First-principles data

- Ru<sub>2</sub>LaBa<sub>3</sub>O<sub>9</sub> (space group P6<sub>3</sub>/mmc), neutral silver interstitial, supercell size: 30 atoms: GGA-PBEsol density of states within about 0.4 eV of the Fermi level 0.377 states/eV per atom, spin polarisation near the Fermi level -47.76 %, net spin moment of the cell 4.995 μB, largest spin moment on one atom 0.799 μB
- AgCo<sub>4</sub>Ir<sub>3</sub> (space group P2/m): GGA-PBEsol density of states within about 0.4 eV of the Fermi level 1.241 states/eV per atom, spin polarisation near the Fermi level -31.46 %, largest spin moment on one atom 1.842 μB
- Sn<sub>3</sub>Rh<sub>9</sub>Y<sub>3</sub>Si<sub>2</sub> (space group P-62m), neutral rhodium vacancy defect (12-fold site), supercell size: 34 atoms: mTASK density of states within about 0.4 eV of the Fermi level 0.275 states/eV per atom
- D022 TaAl3 (space group I4/mmm), Sb substituting for Ta, 1 in 9: HSE density of states within about 0.4 eV of the Fermi level 0.259 states/eV per atom
- Mo<sub>2</sub>NbSe<sub>4</sub>Te<sub>2</sub>, sheet: r2SCAN+rVV10 (remark: doubtful: the cell's symmetry or starting geometry may have kept it from a lower structure) density of states within about 0.4 eV of the Fermi level 0.441 states/eV per atom
- Au<sub>4</sub>Sr<sub>5</sub>Ge (space group P4/mmm), lanthanum replacing strontium (site 3 of 3), 1 out of 20: GGA-PBEsol density of states within about 0.4 eV of the Fermi level 0.561 states/eV per atom
- Ni<sub>3</sub>CoNb<sub>2</sub> (space group P6<sub>3</sub>/mmc), iron replacing cobalt, 1 out of 6: GGA-PBEsol density of states within about 0.4 eV of the Fermi level 1.382 states/eV per atom, spin polarisation near the Fermi level -0.42 %, largest spin moment on one atom 1.694 μB
- NaPt3O4 (space group Pm-3n), N substituting for O, 1 in 16: r²SCAN density of states within about 0.4 eV of the Fermi level 0.240 states/eV per atom
- ZrTiCuS<sub>4</sub> (space group Imma): WC density of states within about 0.4 eV of the Fermi level 0.467 states/eV per atom
- Ti4RhBi2 (space group C2/c): GGA-PBEsol (remark: doubtful: the average over energy may be far from the value at the Fermi level itself, and can even change the other way) density of states within about 0.4 eV of the Fermi level 1.051 states/eV per atom
- MoNbO<sub>4</sub> (space group I-4m2), neutral niobium vacancy defect, supercell size: 30 atoms: GGA-PBEsol density of states within about 0.4 eV of the Fermi level 0.407 states/eV per atom
- Cu<sub>2</sub>CoLa<sub>8</sub> (space group C2/m), cadmium replacing copper, 1 out of 6: BEEF-vdW density of states within about 0.4 eV of the Fermi level 1.316 states/eV per atom
- Cu<sub>2</sub>YMg<sub>2</sub>Ge<sub>2</sub> (space group R-3m): HISS density of states within about 0.4 eV of the Fermi level 0.158 states/eV per atom
- Ca5Cu2Cd (space group Fmmm): r2SCAN+SOC density of states within about 0.4 eV of the Fermi level 0.654 states/eV per atom
- Ga<sub>6</sub>Co<sub>5</sub>Fe (space group C2/m), silicon replacing gallium (next to 6 Co and 2 Fe), 1 out of 12: HSE density of states within about 0.4 eV of the Fermi level 0.202 states/eV per atom
- IrRh4 (space group R-3m), Co substituting for Rh (next to 3 Ir and 9 Rh), 1 in 28: r²SCAN density of states within about 0.4 eV of the Fermi level 1.213 states/eV per atom, spin polarisation near the Fermi level 1.17 %, net spin moment of the cell 2.866 μB, largest spin moment on one atom 2.139 μB
- SnZrS<sub>3</sub>Se (space group P1): HISS density of states within about 0.4 eV of the Fermi level 0.017 states/eV per atom
- GaTi<sub>4</sub>C<sub>2</sub>S (space group P-6m2), neutral titanium vacancy defect (site 1 of 2), supercell size: 32 atoms: LAK density of states within about 0.4 eV of the Fermi level 0.351 states/eV per atom
- Ga<sub>2</sub>InZr<sub>2</sub> (space group P4/mbm), neutral zirconium vacancy defect, supercell size: 30 atoms: r²SCAN density of states within about 0.4 eV of the Fermi level 0.409 states/eV per atom
- HgAg<sub>2</sub>GeS<sub>2</sub>Te<sub>2</sub> (space group Fmm2): GGA-PBEsol density of states within about 0.4 eV of the Fermi level 0.140 states/eV per atom
- Al<sub>3</sub>In<sub>2</sub>RhY<sub>3</sub> (space group P31m), silicon replacing aluminum, 1 out of 9: GGA-PBEsol density of states within about 0.4 eV of the Fermi level 0.398 states/eV per atom
- Al<sub>8</sub>Au<sub>15</sub>PtHf<sub>8</sub> (space group F-43m): GGA-PBEsol (remark: doubtful) density of states within about 0.4 eV of the Fermi level 0.275 states/eV per atom
- Ni<sub>3</sub>TiSi<sub>8</sub> (space group C2/m), antimony replacing silicon (site 2 of 4), 1 out of 24: r2SCAN+SOC density of states within about 0.4 eV of the Fermi level 0.391 states/eV per atom
- Pd<sub>3</sub>PtLa<sub>4</sub> (space group Pmm2), neutral lanthanum vacancy defect (next to 3 Pd and 4 Pt), supercell size: 32 atoms: HSE density of states within about 0.4 eV of the Fermi level 0.610 states/eV per atom